According to HSE06, In2S3 [R-3c] (-0.5% biaxial strain in the (10-10) plane) has a softest optical mode frequency at q = 0 (negative if unstable) of 64.46 1/cm.

According to B1WC, tetragonal LiYS2 [I41/amd] has a calculated energy band gap of 2.91 eV.

At the GFN1-xTB (tight binding) level, 1T-NbSe2 (+1.5% [1-100] uniaxial strain, lateral dimensions fixed) shows an average DOS within approximately ±0.2 eV of the Fermi level of 1.240 states/eV per atom and a Fermi velocity averaged over the Fermi surface of 1.959 10⁵ m/s.

At the PBEsol level, Ga2GeS [R-3m] (on the lattice of Sc2GeS) shows a calculated energy band gap of 0.00 eV.

At the PBEsol level, Cu4P [I4/m] (on the lattice of Cu4As) (remark: without LO-TO splitting) shows a top zone-centre optical mode of 199 1/cm.

At the r2SCAN level, rhombohedral TlVF6 [R-3m] shows a calculated energy band gap of 2.10 eV.

At the GW (G0W0@r²SCAN) level, trigonal KNaTiF6 [P312] (+2% (10-10) biaxial strain) shows a calculated direct band gap of 9.933 eV.

At the PET-OMat-S (machine-learned potential) level, tetragonal Li2CaZnSb2 [P-4m2] shows a ΔHf of -0.53 eV atom⁻¹.

At the HSE06 level, monoclinic Zn2C3 [C2/m] shows a calculated energy band gap of 1.41 eV.

At the HSE06 level, Hf4SnPbAs6 [I-42m] (on the lattice of Hf4PbGeAs6) shows a calculated energy band gap of 0.00 eV.

At the HSE06 level, cubic Ti2CoSi [F-43m] (remark: doubtful) shows a highest spin magnetic moment among all atomic sites of 1.738 Bohr magnetons.

According to PBEsol, L12 NbRh3 (-2% (111) biaxial strain) has a softest optical mode frequency at q = 0 (negative if unstable) of 149.5 1/cm.

According to LDA, orthorhombic Al2InGaN4 [Amm2] has an average volume per atom of 11.6 Å3/atom.

At the PET-OMat-S+D3(BJ) (machine-learned potential) level, tetragonal Al3AsSb2 [I-4m2] (under uniaxial strain of +3% in the [001] direction) shows a directionally averaged lattice thermal conductivity κL at 300 K of 28.23 W/m-K, a basal-plane (⊥ c) lattice thermal conductivity at T = 300 K of 30.56 W/m-K and a Tr(κL)/3 at 300 K with zero isotopic mass variance of 28.70 W/m-K.

At the HSE06 level, trigonal K2Mg2Si2O7 [P-31m] (at 1.5 gigapascals) shows a unit-cell edge length a of 5.069 Å, a unit-cell edge length c of 6.566 Å, a ρ of 3.353 g/cm^3, a ⟨dNN⟩ of 1.875 Å, a shortest K nearest-neighbour distance of 2.729 Å and a first-shell K bond distance (max.) of 3.380 Å.

At the revM11 level, Mg2V2O7 [C2/m] (-0.5% biaxial strain in the (100) plane) shows a calculated direct band gap of 9.863 eV.

At the PET-MAD-S 1.6 (machine-learned potential) level, monoclinic Ga2Se3 [Cm] shows a ΔHf of -0.70 eV atom⁻¹. In the lab, Ga2Se3 (phase not stated) shows a formation enthalpy of -406 kJ/mol, or -0.841 eV/atom (298 K, emf cell).

According to r²SCAN+rVV10, CoCuAg8 [Cmmm] (on the lattice of CoCuPt8) has a magnetization M of 0.19 μB per atom.

At the PBEsol level, Mg7Se2Te5 [R3m] shows a conduction-band effective mass of 0.20 m₀.

According to PBEsol, AgBS2 [I-42d] has an average ε∞ of 8.086 and a long-wavelength index of refraction (isotropic average) of 2.844.

At the HSE06 level, rhombohedral Cs3Ag3Sb2 [R-3m] (remark: doubtful: it includes the strain energy of another functional's geometry) shows a ΔHf of -0.41 eV atom⁻¹.

At the AM05 level, cubic CuAl3 [Pm-3m] shows an average DOS within approximately ±0.2 eV of the Fermi level of 0.361 states/eV per atom and a Fermi velocity averaged over the Fermi surface of 11.99 10⁵ m/s.

According to Stillinger-Weber (force field), orthorhombic Hg3Se2Te [Imm2] has a G_Hill of 16.92 GPa, an aggregate Young's modulus Y (VRH) of 45.41 GPa, a ν (Hill average) of 0.342, a longitudinal wave velocity of the polycrystalline aggregate of 2.931 km/s, a polycrystalline transverse sound velocity of 1.435 km/s and a ΘD (elastic) of 154.6 K.

At the HSE06 level, tetragonal Rh5Pt [P4/mmm] (at the lattice parameters of Pd5Pt) (remark: doubtful: it relaxed to a cell whose proportions differ from the given one's by over 8%) shows a softest optical mode frequency at q = 0 (negative if unstable) of 79.69 1/cm.

At the HSE06 level, hexagonal CdS (under uniaxial strain of -2.25% in the [1-100] direction) shows a calculated direct band gap of 2.124 eV, a strain energy of 2.123 meV per atom and a uniaxial stress (tension positive) of -1.144 GPa. Measurements on unstrained CdS (greenockite, P63mc) find a band gap of 2.4 eV.

According to r2SCAN, hexagonal ScAl2N3 [P-6m2] (under uniaxial strain of +1.5% in the [1-100] direction) has an average volume per atom of 11.1 Å3/atom.

According to r²SCAN+rVV10, trigonal Li2PbF6 [P-31m] has a conduction-band effective mass of 0.86 m₀.

At the TPSS level, hexagonal VN [P-62m] (remark: doubtful: it includes the strain energy of another functional's geometry) shows a ΔHf of -1.03 eV atom⁻¹. Experimentally, VN (face centred cubic, Fm-3m) has a formation enthalpy of -218 kJ/mol.

At the PBEsol+D3(BJ) level, double perovskite Ba2CdWO6 shows an average volume per atom of 14.1 Å3/atom.

At the HSE06 level, cubic Pt3Al [Pm-3m] (-1.6% (110) biaxial strain) shows a softest optical mode frequency at q = 0 (negative if unstable) of 98.07 1/cm.

According to AM05, rhombohedral SrCaBi2O6 [R3] has a conduction-band effective mass of 1.85 m₀.

At the PBEsol level, monoclinic Mg2BN2Br [C2/c] (at 8 gigapascals) shows a softest optical mode frequency at q = 0 (negative if unstable) of 77.10 1/cm, an average ε∞ of 4.093 and a long-wavelength index of refraction (isotropic average) of 2.023.